Computed values

- OsHf<sub>6</sub>Te<sub>2</sub> (P-62m): PBEsol mean surface energy of the equilibrium morphology 1.45 J/m², Wulff area ratio A<sub>hkl</sub>/A<sub>total</sub> for the dominant form 56 %, equilibrium crystal shape (ECS) flatness 1, elongation of the equilibrium crystal shape 1.35, ECS sphericity 0.93, nanoparticle formation energy (size 5 nm) -0.243 eV per atom